r2SCAN predicts that tetragonal Sr2RuNbO6 [I4/m] (+1.6% biaxial strain in the (001) plane) has a density of states within about 0.2 eV of the Fermi level of 0.290 states/eV per atom, a spin polarisation near the Fermi level of -99.79 %, a largest spin moment on one atom of 0.803 μB, an energy relative to the unstrained cell of 5.113 meV/atom and a mean in-plane stress, positive in tension of 4.074 GPa.